| Crystal | Symmetry | System | Theory | Remark | Result | experiment |
|---|---|---|---|---|---|---|
| Fe2Mo3O12 | Pbcn | - | DFT (r2SCAN) | - | maximum on-site magnetic moment 3.91 μ_B; saturation magnetization 0.00 T; energetic preference for ferromagnetism over the lowest-lying alternative ordering -14 meV per magnetic atom | Fe2Mo3O12 (monoclinic, P21/c): ordered moment = 4.34 μB (for Fe, 2 K, average over the Fe sites, powder neutron diffraction) |
| NaLa4Te5 (sodium lanthanum telluride) | Immm | - | DFT (r2SCAN) | - | shear modulus μ 24 GPa; Young's modulus 61 GPa | - |
| CdNiFe4O8 (cadmium nickel iron oxide) | R3m | - | r2SCAN+U | - | formation energy per atom -1.55 eV/atom | - |
| sodium yttrium oxide | R-3m | - | DFT (r2SCAN) | - | incompressibility 90 GPa | - |
| intermetallic Li2MgAg | F-43m | - | RPBE | - | E_ads(H) from RPBE -0.391 eV; CO adsorption energy (RPBE) -0.48 eV; relative adsorption energy Ead(H) − Ead(CO) at the RPBE level 0.09 eV | - |
| NdNi2Sn2 | P4/nmm | - | DFT (r2SCAN) | 4f moments left out | net spin moment 0.00 μB per atom | - |
| Ti2InN MAX phase | - | point defect F_{i} | DFT (r2SCAN) | with a doubt in its output | F–host binding energy for a single guest atom 2.19 eV | - |
| Ge4 S1 Se3 | Pmn2_1 | - | the study of doping limits (r2SCAN, against HSE06's band edges) | - | n-type Fermi-level limit below EC 0.933 eV; p-type dopability limit above the valence band edge -0.23 eV | - |